Calculated properties

Formula & Symmetry & Case & Functional & Minimum direct G0W0 band gap (HSE06 starting point) [eV] & Minimum direct gap minus fundamental gap (G0W0 on HSE06) [eV] \\
\hline
trigonal KGeSiH & P3m1 & start: HSE06 & G₀W₀@HSE06 & 2.16 & 0.04 \\
monoclinic ordered In₁.₅Al₀.₅Se₂.₅S₀.₅ & Pm & start: HSE06 & G₀W₀@HSE06 & 1.83 & 0.05 \\